According to r²SCAN, the monoclinic calcium strontium orthosilicate (010) surface (P21/c, no. 14) has an IP of 4.7 eV. At the r²SCAN level, the tetragonal lutetium pyrosilicate (001) surface (P43212, no. 96) shows an IP of 6.0 eV. According to r2SCAN+U, the hexagonal AlBe4CuO6 (10-10) surface (P63/mmc, no. 194) has an IP of 4.2 eV. At the r²SCAN level, the zinc-blende magnesium telluride (110) surface shows an IP of 6.1 eV. According to r2SCAN+rVV10, the monoclinic HfScCs2O3N (001) surface (P21/m, no. 11) has an IP of 2.5 eV. According to r²SCAN, the monoclinic RuBiS (010) surface (Pc, no. 7) has an IP of 4.3 eV. According to r2SCAN+rVV10, the (100) surface of AcTe2 (P21/c) has an IP of 4.8 eV. At the r2SCAN+rVV10 level, the tetragonal GaCd2AgTe4 (102) surface (I-42m, no. 121) shows an IP of 5.3 eV.